Simulation summary

r2SCAN+U gives cubic strontium silver nickel oxide SrAg₃Ni₄O₁₂ in Im-3, cubic an ε_2 at 0.5 eV excluding the intraband (Drude) term of 29, an ε_2 at 0.75 eV excluding the intraband (Drude) term of 19, an ε_2 at 1 eV excluding the intraband (Drude) term of 14, an ε_2 at 1.25 eV excluding the intraband (Drude) term of 9.7, an ε_2 at 1.5 eV excluding the intraband (Drude) term of 8.2 and an ε_2 at 2 eV excluding the intraband (Drude) term of 6.6. r2SCAN gives rhombohedral Ca-Sc-Mg-Au compound CaScMg₂Au₄ in R-3m, rhombohedral an ε_2 at 0.5 eV excluding the intraband (Drude) term of 118, an ε_2 at 0.75 eV excluding the intraband (Drude) term of 53, an ε_2 at 1 eV excluding the intraband (Drude) term of 26, an ε_2 at 1.25 eV excluding the intraband (Drude) term of 13, an ε_2 at 1.5 eV excluding the intraband (Drude) term of 8.4 and an ε_2 at 2 eV excluding the intraband (Drude) term of 6.8. r2SCAN predicts that Tm2Au2Sn in P42/mnm has an ε_2 at 3 eV excluding the intraband (Drude) term of 14 and an ε_2 at 5 eV excluding the intraband (Drude) term of 5.4. r2SCAN predicts that cubic Mg-W-Fe compound MgWFe₄ in F-43m, cubic has an ε_2 at 3 eV excluding the intraband (Drude) term of 20 and an ε_2 at 5 eV excluding the intraband (Drude) term of 7.9. r2SCAN gives orthorhombic lanthanum nickel germanide La₃Ni₂Ge₇ in Cmmm, orthorhombic an ε_2 at 3 eV excluding the intraband (Drude) term of 15 and an ε_2 at 5 eV excluding the intraband (Drude) term of 9.0. r2SCAN gives triclinic V-W-Mo compound VW₄Mo₂ in P-1, triclinic an ε_2 at 0.5 eV excluding the intraband (Drude) term of 29, an ε_2 at 0.75 eV excluding the intraband (Drude) term of 26, an ε_2 at 1 eV excluding the intraband (Drude) term of 36, an ε_2 at 1.25 eV excluding the intraband (Drude) term of 34, an ε_2 at 1.5 eV excluding the intraband (Drude) term of 31 and an ε_2 at 2 eV excluding the intraband (Drude) term of 26. r2SCAN predicts that tetragonal Ba-Ag-Au compound BaAg₄Au₈ in I4/mmm, tetragonal has an ε_2 at 3 eV excluding the intraband (Drude) term of 6.5 and an ε_2 at 5 eV excluding the intraband (Drude) term of 5.2. r2SCAN predicts that tetragonal Hf-Zr-Au-In compound HfZrAuIn in P4mm, tetragonal has an ε_2 at 3 eV excluding the intraband (Drude) term of 12 and an ε_2 at 5 eV excluding the intraband (Drude) term of 9.9. r2SCAN gives LaPdCu in P-6m2 an ε_2 at 3 eV excluding the intraband (Drude) term of 13 and an ε_2 at 5 eV excluding the intraband (Drude) term of 6.9. r2SCAN predicts that monoclinic Cu-Ag-Zn compound CuAgZn in C2/m, monoclinic has an ε_2 at 3 eV excluding the intraband (Drude) term of 8.5 and an ε_2 at 5 eV excluding the intraband (Drude) term of 3.6. r2SCAN gives tetragonal Sc-Mg-Al compound Sc₄MgAl₃ in P4/mmm, tetragonal an ε_2 at 0.5 eV excluding the intraband (Drude) term of 10, an ε_2 at 0.75 eV excluding the intraband (Drude) term of 11, an ε_2 at 1 eV excluding the intraband (Drude) term of 15, an ε_2 at 1.25 eV excluding the intraband (Drude) term of 24, an ε_2 at 1.5 eV excluding the intraband (Drude) term of 35 and an ε_2 at 2 eV excluding the intraband (Drude) term of 26. r2SCAN predicts that cubic Ho-Cu-Ag compound HoCu₄Ag in F-43m, cubic has an ε_2 at 3 eV excluding the intraband (Drude) term of 9.1 and an ε_2 at 5 eV excluding the intraband (Drude) term of 5.5. r2SCAN predicts that tetragonal Rh-Ir-In compound RhIrIn₂ in P4/mmm, tetragonal has an ε_2 at 0.5 eV excluding the intraband (Drude) term of 26, an ε_2 at 0.75 eV excluding the intraband (Drude) term of 28, an ε_2 at 1 eV excluding the intraband (Drude) term of 25, an ε_2 at 1.25 eV excluding the intraband (Drude) term of 20, an ε_2 at 1.5 eV excluding the intraband (Drude) term of 18 and an ε_2 at 2 eV excluding the intraband (Drude) term of 16. r2SCAN predicts that tetragonal scandium aluminum germanide ScAlGe₂ in I4/mmm, tetragonal has an ε_2 at 3 eV excluding the intraband (Drude) term of 22 and an ε_2 at 5 eV excluding the intraband (Drude) term of 9.6. r2SCAN gives hexagonal Rh₆HfSiP₃ in P-6, hexagonal an ε_2 at 3 eV excluding the intraband (Drude) term of 16 and an ε_2 at 5 eV excluding the intraband (Drude) term of 10. r2SCAN predicts that Y2Rh2Cu in Immm has an ε_2 at 0.5 eV excluding the intraband (Drude) term of 33, an ε_2 at 0.75 eV excluding the intraband (Drude) term of 42, an ε_2 at 1 eV excluding the intraband (Drude) term of 30, an ε_2 at 1.25 eV excluding the intraband (Drude) term of 19, an ε_2 at 1.5 eV excluding the intraband (Drude) term of 20 and an ε_2 at 2 eV excluding the intraband (Drude) term of 16. r2SCAN+rVV10 gives monoclinic In-Ga-Bi compound In₃Ga₂Bi₂ in C2/m, monoclinic an ε_2 at 3 eV excluding the intraband (Drude) term of 11 and an ε_2 at 5 eV excluding the intraband (Drude) term of 3.3. r2SCAN predicts that triclinic Ag-Zn-Ga compound Ag₂Zn₂Ga₅ in P-1, triclinic has an ε_2 at 3 eV excluding the intraband (Drude) term of 13 and an ε_2 at 5 eV excluding the intraband (Drude) term of 2.9. r2SCAN predicts that rhombohedral Nb-Cr-Al compound Nb₂Cr₃Al in R-3m, rhombohedral has an ε_2 at 3 eV excluding the intraband (Drude) term of 22 and an ε_2 at 5 eV excluding the intraband (Drude) term of 11. r2SCAN predicts that Ca6Ag5Si in Cmmm has an ε_2 at 0.5 eV excluding the intraband (Drude) term of 48, an ε_2 at 0.75 eV excluding the intraband (Drude) term of 55, an ε_2 at 1 eV excluding the intraband (Drude) term of 41, an ε_2 at 1.25 eV excluding the intraband (Drude) term of 24, an ε_2 at 1.5 eV excluding the intraband (Drude) term of 13 and an ε_2 at 2 eV excluding the intraband (Drude) term of 7.4. r2SCAN predicts that LaYAgZn in F-43m has an ε_2 at 3 eV excluding the intraband (Drude) term of 8.0 and an ε_2 at 5 eV excluding the intraband (Drude) term of 5.8. r2SCAN predicts that MgRh3 in I4/mmm has an ε_2 at 0.5 eV excluding the intraband (Drude) term of 111, an ε_2 at 0.75 eV excluding the intraband (Drude) term of 77, an ε_2 at 1 eV excluding the intraband (Drude) term of 62, an ε_2 at 1.25 eV excluding the intraband (Drude) term of 50, an ε_2 at 1.5 eV excluding the intraband (Drude) term of 48 and an ε_2 at 2 eV excluding the intraband (Drude) term of 31. r2SCAN gives orthorhombic thorium rhenium boride ThReB₄ in Cmmm, orthorhombic an ε_2 at 0.5 eV excluding the intraband (Drude) term of 24, an ε_2 at 0.75 eV excluding the intraband (Drude) term of 22, an ε_2 at 1 eV excluding the intraband (Drude) term of 17, an ε_2 at 1.25 eV excluding the intraband (Drude) term of 20, an ε_2 at 1.5 eV excluding the intraband (Drude) term of 15 and an ε_2 at 2 eV excluding the intraband (Drude) term of 14. r2SCAN gives cubic Hf-Au-Al compound Hf₃Au₂Al in Fd-3m, cubic an ε_2 at 3 eV excluding the intraband (Drude) term of 9.4 and an ε_2 at 5 eV excluding the intraband (Drude) term of 9.6. r2SCAN predicts that tetragonal Li-Sr-Pd compound LiSrPd in P4/nmm, tetragonal has an ε_2 at 3 eV excluding the intraband (Drude) term of 8.2 and an ε_2 at 5 eV excluding the intraband (Drude) term of 3.3. r2SCAN gives monoclinic Mg-Rh-In compound Mg₈Rh₂In in C2/m, monoclinic an ε_2 at 0.5 eV excluding the intraband (Drude) term of 95, an ε_2 at 0.75 eV excluding the intraband (Drude) term of 62, an ε_2 at 1 eV excluding the intraband (Drude) term of 37, an ε_2 at 1.25 eV excluding the intraband (Drude) term of 33, an ε_2 at 1.5 eV excluding the intraband (Drude) term of 30 and an ε_2 at 2 eV excluding the intraband (Drude) term of 17. r2SCAN gives Mn2Si in I4/mmm an ε_2 at 0.5 eV excluding the intraband (Drude) term of 44, an ε_2 at 0.75 eV excluding the intraband (Drude) term of 48, an ε_2 at 1 eV excluding the intraband (Drude) term of 35, an ε_2 at 1.25 eV excluding the intraband (Drude) term of 35, an ε_2 at 1.5 eV excluding the intraband (Drude) term of 27 and an ε_2 at 2 eV excluding the intraband (Drude) term of 23. r2SCAN predicts that orthorhombic ordered Mg₀.₅Zn₀.₅Ga₇ in Cmmm, orthorhombic has an ε_2 at 3 eV excluding the intraband (Drude) term of 4.9 and an ε_2 at 5 eV excluding the intraband (Drude) term of 1.0. r2SCAN predicts that tetragonal Sr-Rh-In-Sn compound SrRh₂InSn in P4/nmm, tetragonal has an ε_2 at 3 eV excluding the intraband (Drude) term of 7.6 and an ε_2 at 5 eV excluding the intraband (Drude) term of 4.1. r2SCAN predicts that Sr3Rh4Ga4 in I-43m has an ε_2 at 3 eV excluding the intraband (Drude) term of 9.3 and an ε_2 at 5 eV excluding the intraband (Drude) term of 5.6. r2SCAN gives La4Rh3Pt in Pmm2 an ε_2 at 0.5 eV excluding the intraband (Drude) term of 34, an ε_2 at 0.75 eV excluding the intraband (Drude) term of 31, an ε_2 at 1 eV excluding the intraband (Drude) term of 32, an ε_2 at 1.25 eV excluding the intraband (Drude) term of 29, an ε_2 at 1.5 eV excluding the intraband (Drude) term of 27 and an ε_2 at 2 eV excluding the intraband (Drude) term of 25. r2SCAN+U gives tetragonal strontium cerium titanium oxide SrCeTi₂O₆ in I-42m, tetragonal an ε_2 at 0.5 eV excluding the intraband (Drude) term of 1.5, an ε_2 at 0.75 eV excluding the intraband (Drude) term of 1.0, an ε_2 at 1 eV excluding the intraband (Drude) term of 1.0, an ε_2 at 1.25 eV excluding the intraband (Drude) term of 0.92, an ε_2 at 1.5 eV excluding the intraband (Drude) term of 0.88 and an ε_2 at 2 eV excluding the intraband (Drude) term of 0.31.